DFT results

## Sc$_{3}$Ga$_{2}$Al (P4/mmm)
r²SCAN results
remark: metallic, and in good metals electrons carry most of the heat
Pugh's ductility index (B/G): 2.16
v$_{l}$: 5.47 km s⁻¹
transverse wave speed c$_{T}$: 2.93 km s⁻¹
average speed of sound: 3.27 km s⁻¹
T$_{Debye}$: 366 K
minimum lattice thermal conductivity: 0.89 W m-1 K-1

## Ba$_{3}$Cu$_{2}$O$_{4}$F$_{2}$ (I4/mmm)
r²SCAN+U results
maximum local spin magnetic moment μ$_{spin}$ within a sphere: 0.55 Bohr magnetons

## La4RuGe (C2/c)
r²SCAN results
rigidity modulus: 19.2 GPa
tensile modulus: 48.9 GPa
ν: 0.27
theoretical density: 6.79 g/cm³
bulk modulus under hydrostatic loading: 34.4 GPa
universal anisotropy: 0.64

## AgBi3Se5 (C2/m)
r²SCAN+rVV10 results
atomic volume: 27.4 Å^3/atom

## AgUBr6 (C2)
r²SCAN+rVV10 shifted to the HSE06 gap results
RI at 589 nm (along a): 2.37
RI at 589 nm (along b): 2.52
refractive index along c* at a wavelength of 589 nm: 2.60

## Ba2Au6GeSb (C2/m)
r²SCAN results
bare plasma frequency ω$_{pl}$: 4.26 eV
r.m.s. Fermi speed: 7.27 ×10⁵ m/s
electrical resistivity times electron MFP: 21.2 ×10⁻¹⁶ Ω m²
smallest principal plasma frequency: 3.00 eV
plasma frequency along the direction where it is highest: 5.66 eV
ρλ product along the best axis: 13.3 ×10⁻¹⁶ Ω m²

## Y$_{4}$MgAg$_{3}$ (Pmmm)
r²SCAN results
elastic constant C$_{11}$: 90.8 GPa
elastic constant C$_{12}$: 50.0 GPa
elastic constant C$_{13}$: 48.6 GPa
elastic constant C$_{22}$: 101 GPa
elastic constant C$_{23}$: 35.2 GPa
elastic constant C$_{33}$: 105 GPa

## Zr$_{2}$Co$_{2}$Al (P4/mbm)
r²SCAN results
interband imaginary permittivity ε″ at 3 eV: 19
interband imaginary permittivity ε″ at 5 eV: 9.0

## Sr2FeSnO6 (P4/mmm)
r²SCAN+U results
bare plasma frequency ω$_{pl}$: 2.30 eV
r.m.s. Fermi speed: 4.17 ×10⁵ m/s
electrical resistivity times electron MFP: 43.6 ×10⁻¹⁶ Ω m²
smallest principal plasma frequency: 2.06 eV
plasma frequency along the direction where it is highest: 2.72 eV
ρλ product along the best axis: 38.4 ×10⁻¹⁶ Ω m²

## K$_{5}$TeO$_{6}$ (C2/m)
r²SCAN results
per-atom electron population of the occupied K(3p) states: 6.0
potassium 3p band centre (filled states only, Fermi level at zero): -12.40 eV
per-atom electron population of the occupied Te(5s) states: 0.7
tellurium 5s band centre (filled states only, Fermi level at zero): -8.44 eV
per-atom electron population of the occupied Te(5p) states: 1.2
tellurium 5p band centre (filled states only, Fermi level at zero): -4.43 eV

## melilite-type Ba$_{2}$ZnGe$_{2}$O$_{7}$
r²SCAN shifted to the HSE06 gap results
static index of refraction (electronic only): 1.74
ε$_{inf}$: 3.03
n(589 nm): 1.76
long-wavelength birefringence: 0.029
birefringence at a wavelength of 589 nm: 0.030
reciprocal dispersive power: 47
measured: refractive index 1.752 (at 589 nm, middle principal value)

## Y$_{2}$Pt$_{3}$GaAl$_{4}$ (P$\bar{4}$m2)
r²SCAN results
perceptual lightness L*: 79
color coordinate a*: 4
yellowness (b*): 10
metric chroma C*$_{ab}$: 11